First-principles data

We ran binary-encounter-Bethe (BEB) theory on G0W0 levels//ωB97X-D3(BJ) on gaseous SnCl(OH) (name: chloro(hydroxo)tin) (remark: not checked against measurements) and found that its energy of the electron-impact ionisation cross-section maximum is 68 eV.

When gaseous BMe(NH2) (name: amido(methyl)boron) is calculated with binary-encounter-Bethe (BEB) theory on G0W0 levels//ωB97X-D3(BJ) (remark: not checked against measurements), the energy of the electron-impact ionisation cross-section maximum is 70 eV.

When gaseous InF (name: indium monofluoride) is calculated with binary-encounter-Bethe (BEB) theory on G0W0 levels//ωB97X-D3(BJ) (remark: not checked against measurements), the energy of the electron-impact ionisation cross-section maximum is 98 eV.

When gaseous Sn(O)Me2 (name: dimethyloxotin) is calculated with binary-encounter-Bethe (BEB) theory on G0W0 levels//ωB97X-D3(BJ) (remark: not checked against measurements), the energy of the electron-impact ionisation cross-section maximum is 70 eV.

We ran binary-encounter-Bethe (BEB) theory on G0W0 levels//ωB97X-D3(BJ) on gaseous Sn(allyl)Cl3 (name: (allyl)trichlorotin) (remark: not checked against measurements) and found that its energy of the electron-impact ionisation cross-section maximum is 68 eV.

We ran binary-encounter-Bethe (BEB) theory on G0W0 levels//ωB97X-D3(BJ) on gaseous Li(O2CH) (name: (formato)lithium) (remark: not checked against measurements) and found that its energy of the electron-impact ionisation cross-section maximum is 86 eV.

When gaseous Al(SiCl3)Cl2 (name: dichloro(trichlorosilyl)aluminium) is calculated with binary-encounter-Bethe (BEB) theory on G0W0 levels//ωB97X-D3(BJ) (remark: not checked against measurements), the energy of the electron-impact ionisation cross-section maximum is 67 eV.

We ran binary-encounter-Bethe (BEB) theory on G0W0 levels//ωB97X-D3(BJ) on gaseous AlMe(SiH3) (name: methyl(silyl)aluminium) (remark: not checked against measurements) and found that its energy of the electron-impact ionisation cross-section maximum is 56 eV.

We ran binary-encounter-Bethe (BEB) theory on G0W0 levels//ωB97X-D3(BJ) on gaseous TeCl(OSiMe3) (name: chloro(trimethylsiloxo)tellurium) (remark: not checked against measurements) and found that its energy of the electron-impact ionisation cross-section maximum is 68 eV.

When gaseous O3 (name: ozone) is calculated with binary-encounter-Bethe (BEB) theory on G0W0 levels//ωB97X-D3(BJ) (remark: not checked against measurements; spin-contaminated), the energy of the electron-impact ionisation cross-section maximum is 106 eV.

When gaseous GaMeBr (name: bromo(methyl)gallium) is calculated with binary-encounter-Bethe (BEB) theory on G0W0 levels//ωB97X-D3(BJ) (remark: not checked against measurements), the energy of the electron-impact ionisation cross-section maximum is 64 eV.

We ran binary-encounter-Bethe (BEB) theory on G0W0 levels//ωB97X-D3(BJ) on gaseous Mg(NMe2)2 (name: bis(dimethylamido)magnesium) (remark: not checked against measurements) and found that its energy of the electron-impact ionisation cross-section maximum is 70 eV.

When gaseous SiH2(NH2) (name: amidodihydridosilicon) is calculated with binary-encounter-Bethe (BEB) theory on G0W0 levels//ωB97X-D3(BJ) (remark: not checked against measurements), the energy of the electron-impact ionisation cross-section maximum is 64 eV.

When gaseous HO2 (name: hydroperoxyl radical) is calculated with binary-encounter-Bethe (BEB) theory on G0W0 levels//ωB97X-D3(BJ) (remark: not checked against measurements), the energy of the electron-impact ionisation cross-section maximum is 100 eV.

We ran binary-encounter-Bethe (BEB) theory on G0W0 levels//ωB97X-D3(BJ) on gaseous MgH(NMe2) (name: (dimethylamido)hydridomagnesium) (remark: not checked against measurements) and found that its energy of the electron-impact ionisation cross-section maximum is 66 eV.

When gaseous AlH2(PH3) (name: dihydrido(phosphine)aluminium) is calculated with binary-encounter-Bethe (BEB) theory on G0W0 levels//ωB97X-D3(BJ) (remark: not checked against measurements), the energy of the electron-impact ionisation cross-section maximum is 52 eV.